{"compound": "BaAgBi", "space_group": "P-6m2", "method": "rev-vdW-DF2", "remark": "doubtful", "density of states within about 0.4 eV of the Fermi energy [states/eV per atom]": 0.271}
{"compound": "Y3Pt2Ni", "space_group": "P4/mmm, no. 123", "system": "copper dopant on a nickel site, dopant: Cu, 25%", "method": "r2SCAN+rVV10", "remark": "doubtful: the k-mesh, or the interpolation on it, may be too coarse", "density of states within about 0.4 eV of the Fermi energy [states/eV per atom]": 0.587}
{"compound": "Zr6C2NSe3", "space_group": "C2/m, no. 12", "system": "phosphorus dopant on a selenium site (site 1 of 2), substitution level 1/9", "method": "r2SCAN", "density of states within about 0.4 eV of the Fermi energy [states/eV per atom]": 0.357}
{"compound": "In3Ga3AsSb5", "space_group": "Cm, no. 8", "method": "HSE12s", "density of states within about 0.4 eV of the Fermi energy [states/eV per atom]": 0.040}
{"compound": "CaBi", "space_group": "P4/mmm, no. 123", "system": "neutral bismuth vacancy, 32 atoms/cell", "method": "r2SCAN", "density of states within about 0.4 eV of the Fermi energy [states/eV per atom]": 0.336}
{"compound": "CoPdGe4", "space_group": "R-3m, no. 166", "system": "neutral palladium vacancy, 24 atoms/cell", "method": "HSE06", "density of states within about 0.4 eV of the Fermi energy [states/eV per atom]": 0.304}
{"compound": "LaRhAgGa2", "space_group": "Cmme, no. 67", "method": "r2SCAN+SOC", "density of states within about 0.4 eV of the Fermi energy [states/eV per atom]": 0.505}
{"compound": "Ru4Zn2GaGe", "space_group": "P4/mmm, no. 123", "system": "neutral zinc vacancy (site 1 of 2), 32 atoms/cell", "method": "PBEsol", "density of states within about 0.4 eV of the Fermi energy [states/eV per atom]": 1.077}
{"compound": "Ti4AuN3", "space_group": "P63/mmc", "system": "Cl substituting for N (site 1 of 2), 16.7% Cl", "method": "HSE06", "density of states within about 0.4 eV of the Fermi energy [states/eV per atom]": 0.402}
{"compound": "W6IrAl", "space_group": "Pm-3, no. 200", "system": "tin dopant on an aluminum site, substitution level 1/4", "method": "r2SCAN", "density of states within about 0.4 eV of the Fermi energy [states/eV per atom]": 0.698}
{"compound": "Nb2NiPt", "space_group": "C2/m", "method": "r2SCAN", "density of states within about 0.4 eV of the Fermi energy [states/eV per atom]": 0.897}
{"compound": "YSc2Rh3", "space_group": "P4/mmm, no. 123", "method": "HSE06", "density of states within about 0.4 eV of the Fermi energy [states/eV per atom]": 0.295}
{"compound": "CaAgAl6", "space_group": "P4/mmm, no. 123", "system": "gallium dopant on an aluminum site (4-fold site), substitution level 1/24", "method": "HSEsol+SOC", "density of states within about 0.4 eV of the Fermi energy [states/eV per atom]": 0.218}
{"compound": "Pd5Sn", "space_group": "R32, no. 155", "method": "r2SCAN+SOC", "density of states within about 0.4 eV of the Fermi energy [states/eV per atom]": 0.679}
{"compound": "ScHfNi", "space_group": "Pnma, no. 62", "method": "optB86b-vdW", "density of states within about 0.4 eV of the Fermi energy [states/eV per atom]": 0.778}
{"compound": "ordered Mg7In0.5Ga0.5", "space_group": "P4/mmm, no. 123", "system": "lead dopant on a gallium site, substitution level 1/4", "method": "r2SCAN", "remark": "doubtful", "density of states within about 0.4 eV of the Fermi energy [states/eV per atom]": 0.351}
{"compound": "PtAl5", "space_group": "I4/mcm, no. 140", "method": "SCAN", "density of states within about 0.4 eV of the Fermi energy [states/eV per atom]": 0.226}
{"compound": "CaPtSi", "space_group": "P213, no. 198", "method": "PBEsol", "density of states within about 0.4 eV of the Fermi energy [states/eV per atom]": 0.286}
{"compound": "CdSnGePAs", "space_group": "P1", "system": "S substituting for As, 1 in 7", "method": "HISS", "density of states within about 0.4 eV of the Fermi energy [states/eV per atom]": 0.097}
{"compound": "PdZn2F6", "space_group": "P-31m", "method": "WC", "remark": "doubtful: a missing or small moment may come from starting with too little spin, or none", "density of states within about 0.4 eV of the Fermi energy [states/eV per atom]": 0.563}
{"compound": "BiSbAs2", "space_group": "R3m", "system": "Te substituting for As (next to 3 Sb), 1 in 14", "method": "rVV10", "density of states within about 0.4 eV of the Fermi energy [states/eV per atom]": 0.285}
{"compound": "Pd4Si", "space_group": "Fdd2", "system": "Ge substituting for Si, 25% Ge", "method": "r2SCAN+D3(BJ)-ATM", "density of states within about 0.4 eV of the Fermi energy [states/eV per atom]": 0.428}
{"compound": "SrScPt2In", "space_group": "I-4m2", "system": "Nb substituting for Sc, 1 in 5", "method": "r2SCAN", "density of states within about 0.4 eV of the Fermi energy [states/eV per atom]": 0.656}
{"compound": "MgY2Pd3Al4", "space_group": "P-4m2", "method": "PBEsol", "density of states within about 0.4 eV of the Fermi energy [states/eV per atom]": 0.586}
{"compound": "Y4AuGaO", "space_group": "P21/m, no. 11", "system": "neutral antisite gallium on the yttrium sublattice (next to 1 O), 28 atoms/cell", "method": "PBEsol", "density of states within about 0.4 eV of the Fermi energy [states/eV per atom]": 0.526}
{"compound": "Fe4Co3", "space_group": "I4/mmm, no. 139", "system": "neutral antisite iron on the cobalt sublattice (site 2 of 2), 35 atoms/cell", "method": "PBEsol", "density of states within about 0.4 eV of the Fermi energy [states/eV per atom]": 0.771, "spin polarisation near the Fermi level [%]": -48.35, "net spin magnetic moment per cell [μB]": 79.28, "largest local magnetic moment (spin contribution) [μB]": 2.752}
{"compound": "TiAl3Cu12", "space_group": "Fmm2, no. 42", "method": "SOGGA", "density of states within about 0.4 eV of the Fermi energy [states/eV per atom]": 0.317}
{"compound": "Au14CuGe", "space_group": "Amm2", "method": "HSE06", "density of states within about 0.4 eV of the Fermi energy [states/eV per atom]": 0.271}
{"compound": "Zr3SSe4Te", "space_group": "P3m1, no. 156", "method": "HSE06+D3(BJ)", "remark": "doubtful: the average over energy may be far from the value at the Fermi level itself, and can even change the other way", "density of states within about 0.4 eV of the Fermi energy [states/eV per atom]": 0.109}
{"compound": "L12-ordered Au3Cu", "system": "tantalum dopant on a gold site, substitution level 1/24", "method": "PBEsol", "density of states within about 0.4 eV of the Fermi energy [states/eV per atom]": 0.389}
{"compound": "MgCu2Zn4", "space_group": "I4/mmm, no. 139", "system": "neutral copper vacancy, 28 atoms/cell", "method": "PBEsol", "density of states within about 0.4 eV of the Fermi energy [states/eV per atom]": 0.307}
{"compound": "TiVInC", "space_group": "P-3m1", "system": "Zn substituting for In, 1 in 8", "method": "r2SCAN", "density of states within about 0.4 eV of the Fermi energy [states/eV per atom]": 0.498}